Formula; Symmetry; Case; Functional; Result
Pd8Sn; I4/mmm; (110) surface, 11.7 Å film; GGA-PBEsol; N(E) within ~0.2 eV of EF 1.102 states/eV per atom
D019 InNi3; -; -; r²SCAN; "N(E) within ~0.4 eV of EF 0.854 states/eV per atom; largest local spin magnetic moment μ_spin 0.267 Bohr magnetons"